r²SCAN run on alpha-Al₂O₃, substitutional bismuth on the aluminum site, q = +2 finished: off-center displacement of Bi = 0.09 angstrom